AsTeS₂ (space group P1)
functional: r2SCAN+rVV10 and r2SCAN
remark: signs depend on the cell's orientation
piezoelectric stress coefficient (e11): -0.27 C/m²
piezoelectric stress coefficient (e12): 0.00 C/m²
piezoelectric stress coefficient (e13): -0.14 C/m²
piezoelectric stress coefficient (e14): 0.02 C/m²
piezoelectric stress coefficient (e15): 0.02 C/m²
piezoelectric stress coefficient (e16): 0.03 C/m²